ScTi3N4 (Pm-3m) by SevenNet-0 (machine-learned potential) → energy of mixing ΔE_mix (reference states: TiN and ScN, both in space group Fm-3m) 14.82 meV per atom
Sc2TiN3 (Immm) by PET-OMAD-S (machine-learned potential) → energy of mixing ΔE_mix (reference states: TiN and ScN, both in space group Fm-3m) -1.946 meV per atom